{"formula": "CoTa6C3S6", "sg": "C2/m", "case": "neutral carbon vacancy (V_C) (site 1 of 2), 32-atom supercell, elemental reference states", "xc": "DFT (r2SCAN)", "formation enthalpy [eV]": 2.42}
{"formula": "NiCo2Ru", "sg": "P-6m2", "xc": "DFT (PBEsol)", "remark": "without LO-TO splitting", "maximum zone-center phonon frequency (no LO-TO splitting) [cm-1]": 297}
{"formula": "(0 1 0) Hf3P surface", "sg": "Cmcm", "case": "film 15.4 angstroms in thickness", "xc": "hybrid DFT (HSE06)", "remark": "doubtful: it includes the strain energy of another functional's geometry", "surface energy [J/m^2]": 2.07}
{"formula": "Al10GaInN10As2", "sg": "P1", "xc": "PET-OMat-S (machine-learned potential)", "speed of sound (longitudinal, polycrystalline) [km/s]": 7.612, "transverse elastic wave velocity in the polycrystal [km/s]": 4.249, "θ_D from elastic constants [K]": 602.3}
{"formula": "IrPtSi", "sg": "F-43m", "case": "(110) surface, 8.0 Å film", "xc": "DFT (PBEsol)", "vacuum work function [eV]": 5.18}
{"formula": "Sn3In4O12", "sg": "P1", "case": "substitutional mercury impurity at the indium site (Hg_In) (site 3 of 4), substituted fraction x = 1/8", "xc": "MACE-MPA-0 (machine-learned potential)", "substitutional energy [eV]": 3.79}
{"formula": "Cr4Mo2NbZrC4", "sg": "I4mm", "xc": "OFR2", "remark": "doubtful: it includes the strain energy of another functional's geometry", "formation energy from the elements [eV/atom]": -0.23}
{"formula": "Al6Zr5Hf", "sg": "Imm2", "case": "two dopants in close proximity", "xc": "MACE-MPA-0 (machine-learned potential)", "pair association energy (negative favors association) [eV]": -0.011}
{"formula": "PdTiGe", "sg": "P63mc", "xc": "DFT (r2SCAN)", "formation energy from the elements [eV/atom]": -0.67}
{"formula": "RuPdGa2", "sg": "Fm-3m", "case": "Au substituting for Ru, 1 in 8", "xc": "DFT (r2SCAN)", "density of states within about 0.4 eV of the Fermi energy [states/eV per atom]": 0.468}
{"formula": "Zn2Ni3La", "sg": "P6/mmm", "case": "neutral zinc-on-lanthanum antisite defect (Zn_La), 36-atom supercell, elemental reference states", "xc": "MS-B86bl", "remark": "doubtful: it includes the strain energy of another functional's geometry", "formation enthalpy [eV]": 1.15}
{"formula": "Pb2Cd2RbCs3", "sg": "Pm", "case": "neutral lead vacancy (V_Pb) (site 2 of 2), supercell of 32 atoms", "xc": "hybrid DFT (HSE06)", "theoretical widest gap in the density of states around E_F [eV]": 0.367}
{"formula": "Pt2TiScCa", "sg": "I-4m2", "case": "substitutional niobium impurity at the scandium site (Nb_Sc), substituted fraction x = 1/5", "xc": "HISS", "density of states within about 0.4 eV of the Fermi energy [states/eV per atom]": 0.511}
{"formula": "Ta5Nb3C4", "sg": "Cm", "case": "neutral Nb vacancy (site 1 of 3), 36-atom cell", "xc": "DFT (r2SCAN)", "average nearest-neighbor outward relaxation at the defect site [Å]": 0.078, "largest host-atom relaxation distance [Å]": 0.096}
{"formula": "TaSr3N3", "sg": "Cmcm", "xc": "DFT (PBEsol)", "formation energy from the elements [eV/atom]": -1.01}
{"formula": "BiPdS", "sg": "P213", "case": "substitutional iodine impurity at the sulfur site (I_S), substituted fraction x = 1/8", "xc": "r2SCAN+SOC", "density of states within about 0.4 eV of the Fermi energy [states/eV per atom]": 0.372}